compound; case; functional; remark; initial-state ΔBE(O 1s) vs. the O mean in the defect-free film [eV]; initial-state oxygen 1s core-electron binding energy minus that of the same atom without the defect [eV]
amorphous In-Zn mixed oxide with a molar In-to-Zn ratio of 5:1; "O atom (bonded to 4 In; 3.35 Å from the defect) (the higher in shift of 2 such) at an O vacancy holding one H (charge -1; as H on metal; the missing O was bonded to 3 In; nearest metals In at 1.9 Å, In at 2.0 Å, In at 2.4 Å, In at 2.7 Å and Zn at 4.0 Å)"; r²SCAN; "not checked against measurements; a learned potential made the glass; the structure isn't a minimum in HSE06; it may ionize in a larger cell; metals trap two of the electrons, and in HSE06 such forms are almost never as stable as charge +1; without the cell's charged background, about 0.2 eV higher per unit of positive charge; with the core hole its sign may differ"; 0.41; -0.23
amorphous In-Ga mixed oxide with a molar In-to-Ga ratio of 1:5; "O atom (bonded to 1 In and 2 Ga; 2.71 Å from the defect) at interstitial H (charge +1; as a hydroxyl; nearest metals Ga at 2.3 Å, Ga at 2.4 Å, Ga at 2.5 Å, Ga at 2.8 Å and Ga at 3.4 Å)"; r²SCAN; "not checked against measurements; a learned potential made the glass; includes a lasting rearrangement of the glass; without the cell's charged background, about 0.2 eV higher per unit of positive charge; with the core hole its sign may differ"; -0.04; 0.06